Calculated properties

[MACE-MPA-0 (machine-learned potential)] orthorhombic Ni₅SnAs₂ (nickel tin arsenide) (Immm, No. 71) (remark: without LO-TO splitting): top zone-centre optical mode = 239 cm⁻¹
[rVV10] rhombohedral TaTe₂ (tantalum telluride) (R3̄m, No. 166): DOS within ~0.2 eV of EF = 0.659 states/eV per atom, isotropic shear modulus μ (Hill approximation) = 20.76 GPa, Young's modulus (Voigt–Reuss–Hill average) = 52.08 GPa, stiffness matrix element C11 = 90.63 GPa, stiffness matrix element C12 = 19.85 GPa, stiffness matrix element C13 = 16.32 GPa
[r2SCAN meta-GGA] monoclinic Ag₂SbInTe₄ (C2, No. 5), using the Ag₂SbGaTe₄ cell parameters: theoretical band gap = 0.62 eV
[optB88-vdW] SnClI (Pnma): effective mass of electrons = 0.34 m_0
[DFT (PBEsol)] monoclinic YMn₃Ga₉ intermetallic (C2/m, No. 12) (remark: doubtful: the run may have ended in a false, metastable or unconverged electronic or spin state): ρ_calc = 7.490 g/cc, a-axis lattice constant = 5.086 Å, c = 6.620 Å
[r2SCAN meta-GGA] cubic CeIr₃B (cerium iridium boride) (Pm3̄m, No. 221), -2.4% (001) biaxial strain: net magnetic moment μ = 0.04 μB per atom
[DFT (PBEsol)] hexagonal Hf₃Pd₂Al₃ intermetallic (P6̄2m, No. 189), [11̄00] axis strained uniaxially by -3%: volume per atom = 17.9 Å^3/atom
[r2SCAN meta-GGA] TaSi3C4 (Amm2), at 3 GPa: distance from silicon to the furthest atom in its first coordination sphere = 1.951 Å, relative change in volume ΔV/V0 = -1.379 %
[PBEsol+SOC] trigonal TiMn₂Se₆ (titanium manganese selenide) (P3̄m1, No. 164): DOS within ~0.2 eV of EF = 0.478 states/eV per atom, maximum local spin moment = 2.969 μ_B, magnitude of the largest atomic orbital magnetic moment = 0.032 μ_B
[DFT (PBEsol)] HfSTe (F-43m): isotropic shear modulus μ (Hill approximation) = 19.33 GPa, Young's modulus (Voigt–Reuss–Hill average) = 49.79 GPa, stiffness matrix element C11 = 61.51 GPa, stiffness matrix element C12 = 27.84 GPa, stiffness matrix element C44 = 21.21 GPa, ν (Hill average) = 0.288
[r2SCAN meta-GGA] tetragonal CdTiN₂ (cadmium titanium nitride) (I4̄2d, No. 122): hole effective mass (harmonic mean over directions) = 0.980 m_0, isotropic shear modulus μ (Hill approximation) = 49.43 GPa, Young's modulus (Voigt–Reuss–Hill average) = 133.7 GPa, stiffness matrix element C11 = 204.5 GPa, stiffness matrix element C12 = 123.2 GPa
[r2SCAN meta-GGA] tetragonal Ti₃Ir intermetallic (P4/mmm, No. 123): bulk modulus K = 176 GPa